First-principles data

With ωB97M-V//ωB97X-D3(BJ), we obtain for gas-phase ligand exchange between ZrH3Cl and AlH3 to form ZrH4 and AlH2Cl (remark: not checked against measurements) a reaction enthalpy at 298 K of 58.6 kJ/mol, a Gibbs energy of reaction at 100 °C and 1 bar of 59.2 kJ/mol, a Gibbs energy of reaction at 200 °C and 1 bar of 59.4 kJ/mol, a Gibbs energy of reaction at 300 °C and 1 bar of 59.6 kJ/mol and a Gibbs energy of reaction at 400 °C and 1 bar of 59.7 kJ/mol.

Calculations on the gas-phase formation of HfH3(CH3O) and CH3OH from HfH2(CH3O)2 and H2 by protonolysis with PBE0-D3(BJ)//ωB97X-D3(BJ) (remark: the same calculation in ωB97M-V missed its lab check on transition metals' reaction enthalpies) yield a reaction enthalpy at 298 K of 192.0 kJ/mol.

Calculations on the gas-phase protolysis Cu(dmap)2 + HI → Cu(dmap)I + Hdmap (Hdmap: 1-dimethylamino-2-propanol, dmap: 1-dimethylamino-2-propoxide) with r2SCAN-D4//ωB97X-D3(BJ) (remark: the same calculation in ωB97M-V missed its lab check on transition metals' reaction enthalpies) yield a reaction enthalpy at 298 K of -28.7 kJ/mol.

With PBE0-D3(BJ)//ωB97X-D3(BJ), we obtain for the gas-phase silylation Ta((CH3)3CN)(N(CH3)2)3 + SiH2Cl2 → Ta((CH3)3CN)(N(CH3)2)2(SiHCl2) + HN(CH3)2 (remark: not checked against measurements) a reaction enthalpy at 298 K of 43.9 kJ/mol.

With ωB97M-V//ωB97X-D3(BJ), we obtain for the vapor-phase conversion of MoBr4 to Mo(CH3CH(CH3)O)Br3 by protonolysis with CH3CH(CH3)OH (byproduct HBr) (remark: this method missed its lab check on transition metals' reaction enthalpies) a reaction enthalpy at 298 K of 3.7 kJ/mol, a Gibbs energy of reaction at 100 °C and 1 bar of 8.8 kJ/mol, a Gibbs energy of reaction at 200 °C and 1 bar of 10.5 kJ/mol, a Gibbs energy of reaction at 300 °C and 1 bar of 12.2 kJ/mol and a Gibbs energy of reaction at 400 °C and 1 bar of 13.8 kJ/mol.

Calculations on the gas-phase protolysis Ir(acac)(cod) + HN(CH3)2 → Ir(N(CH3)2)(cod) + Hacac (Hacac: acetylacetone (enol), acac: acetylacetonate, cod: 1,5-cyclooctadiene) with PW6B95-D3(BJ)//ωB97X-D3(BJ) (remark: the same calculation in ωB97M-V missed its lab check on transition metals' reaction enthalpies) yield a reaction enthalpy at 298 K of 159.8 kJ/mol.

With r2SCAN-D4//ωB97X-D3(BJ), we obtain for the gas-phase protolysis Si(CH3)3(N(CH3)2) + PH3 → CH3Si(CH3)2PH2 + HN(CH3)2 a reaction enthalpy at 298 K of 32.6 kJ/mol.

Calculations on the gas-phase ligand exchange MoO2(acac)2 + BH3 → MoH(O)2(acac) + BH2OC(CH3)(CHC(CH3)(O)) (acac: acetylacetonate) with r2SCAN-D4//ωB97X-D3(BJ) (remark: not checked against measurements) yield a reaction enthalpy at 298 K of -50.9 kJ/mol.

Calculations on the oxidative addition RhH(PF3)3(g) + SiH2Cl2(g) → RhH2(SiHCl2)(PF3)3(g) with r2SCAN-D4//ωB97X-D3(BJ) (remark: the same calculation in ωB97M-V missed its lab check on transition metals' reaction enthalpies) yield a reaction enthalpy at 298 K of -112.3 kJ/mol.

With PBE0-D3(BJ)//ωB97X-D3(BJ), we obtain for gas-phase ligand exchange between GeH4 and Al(CH3)2Cl to form GeH3Cl and AlH(CH3)2 (remark: not checked against measurements) a reaction enthalpy at 298 K of 106.3 kJ/mol.